Simulation summary

GGA-PBEsol run on orthorhombic RuB₂, P-on-B substitution, 1 in every 16 substituted finished: density of states within about 0.4 eV of the Fermi level = 0.289 states/eV per atom
GGA-PBEsol run on antiperovskite AlTi₃C finished: density of states within about 0.4 eV of the Fermi level = 0.664 states/eV per atom
HISS run on monoclinic La-Ag-Zn compound LaAg₈Zn₄ (C2/m), neutral Ag self-interstitial, 26-atom simulation cell finished: density of states within about 0.4 eV of the Fermi level = 0.298 states/eV per atom
OFR2 run on trigonal Zr-Pd-Cu-Al compound Zr₃PdCu₂Al₃ (P31m), neutral Zr on the Cu site, 27-atom simulation cell finished: density of states within about 0.4 eV of the Fermi level = 0.620 states/eV per atom
HSE run on tetragonal Ta-Fe-Pd compound TaFePd₁₄ (P4/mmm), In-on-Pd substitution (site 4 of 5), 1 in every 28 substituted finished: density of states within about 0.4 eV of the Fermi level = 0.452 states/eV per atom, spin polarisation near the Fermi level = -16.30 %, net spin moment of the cell = 8.889 μB, largest spin moment on one atom = 3.828 μB
r²SCAN run on monoclinic platinum telluride (Pt₂Te₃) (C2/m), Li-on-Pt substitution (next to 3 Pt and 3 Te), 1 in every 12 substituted finished: density of states within about 0.4 eV of the Fermi level = 0.341 states/eV per atom
HSE12s run on tetragonal Fe-Ir-Al compound FeIr₄Al₃ (P4/mmm), neutral vacant Fe site, 32-atom simulation cell finished: density of states within about 0.4 eV of the Fermi level = 0.125 states/eV per atom, spin polarisation near the Fermi level = 7.49 %, net spin moment of the cell = 13.72 μB, largest spin moment on one atom = 3.896 μB
r²SCAN run on trigonal Co-Ag compound Co₃Ag₂ (P3m1), Pd-on-Ag substitution (site 3 of 4), doped with 8.33% palladium finished: density of states within about 0.4 eV of the Fermi level = 0.695 states/eV per atom, spin polarisation near the Fermi level = -62.92 %, net spin moment of the cell = 33.98 μB, largest spin moment on one atom = 2.075 μB
GGA-PBEsol run on W3Pd (Pm-3n) finished: density of states within about 0.4 eV of the Fermi level = 0.906 states/eV per atom, shear modulus (Hill average) = 104.2 GPa, Young's modulus (Hill average) = 280.3 GPa, elastic constant C11 = 581.7 GPa, elastic constant C12 = 159.5 GPa, elastic constant C44 = 62.24 GPa
r²SCAN run on PdCuSn4 (Fmmm), neutral Sn vacancy, 24-atom cell finished: density of states within about 0.4 eV of the Fermi level = 0.405 states/eV per atom
GGA-PBEsol run on hexagonal Zr₅Sb₃P (P6₃/mcm) finished: density of states within about 0.4 eV of the Fermi level = 0.558 states/eV per atom
HSE run on tetragonal lanthanum manganese aluminum carbide (LaMn₂Al₂C) (P4/mmm), neutral Al self-interstitial, 24-atom simulation cell (remark: doubtful: the result may owe much to the strain of another method's geometry) finished: density of states within about 0.4 eV of the Fermi level = 0.315 states/eV per atom, spin polarisation near the Fermi level = 8.32 %, net spin moment of the cell = 19.51 μB, largest spin moment on one atom = 2.963 μB
rVV10 run on monoclinic Pt₂SSe₂Te (Pm), As-on-Te substitution (site 2 of 2), 1 in every 4 substituted finished: density of states within about 0.4 eV of the Fermi level = 0.268 states/eV per atom
GGA-PBEsol run on TiTaGe (I4/mmm) finished: density of states within about 0.4 eV of the Fermi level = 0.608 states/eV per atom
r2SCAN+rVV10 run on tetragonal Fe-Ru-Ga compound FeRu₃Ga₄ (P4/mmm) finished: density of states within about 0.4 eV of the Fermi level = 0.631 states/eV per atom, spin polarisation near the Fermi level = -21.40 %, largest spin moment on one atom = 2.487 μB
GGA-PBEsol run on tetragonal Ca-Mg-Al compound Ca₅Mg₄Al (P4/mmm), neutral vacant Ca site (site 1 of 3), 40-atom simulation cell finished: density of states within about 0.4 eV of the Fermi level = 0.767 states/eV per atom
HSEsol run on CaMg8Y3 (P3m1), neutral Y vacancy (next to 3 Ca, 12 Mg and 1 Y), 36-atom cell finished: density of states within about 0.4 eV of the Fermi level = 0.722 states/eV per atom
HSE run on rhombohedral Pt-Ag compound Pt₃Ag₅ (R3̄m), Au-on-Ag substitution (site 1 of 3), 1 in every 20 substituted finished: density of states within about 0.4 eV of the Fermi level = 0.301 states/eV per atom
HSE run on monoclinic barium lanthanum zirconium oxide (Ba₂LaZrO₆) (C2/m) finished: density of states within about 0.4 eV of the Fermi level = 0.800 states/eV per atom
TPSS run on B2 FeCo (Pm3̄m) finished: density of states within about 0.4 eV of the Fermi level = 0.741 states/eV per atom, spin polarisation near the Fermi level = -59.74 %, largest spin moment on one atom = 2.769 μB; vs measured: ordered moment 2.9 μB (for Fe, ordered alloy, neutron diffraction and magnetometer)
GGA-PBEsol run on La6SbBi5 (C2/m) finished: density of states within about 0.4 eV of the Fermi level = 0.220 states/eV per atom
r2SCAN+rVV10 run on orthorhombic titanium iridium silicide (TiIrSi) (Pnma), Co-on-Ti substitution, 1 in every 8 substituted finished: density of states within about 0.4 eV of the Fermi level = 0.552 states/eV per atom, spin polarisation near the Fermi level = 6.43 %, net spin moment of the cell = 1.762 μB, largest spin moment on one atom = 1.720 μB
GGA-PBEsol run on tetragonal Sc-Rh-Au compound ScRhAu₂ (P4/mmm), neutral vacant Sc site, 32-atom simulation cell finished: density of states within about 0.4 eV of the Fermi level = 0.375 states/eV per atom
HSE run on triclinic Fe-Co-Ni compound FeCo₃Ni₂ (P1̄) finished: density of states within about 0.4 eV of the Fermi level = 0.284 states/eV per atom, spin polarisation near the Fermi level = -29.40 %, largest spin moment on one atom = 3.353 μB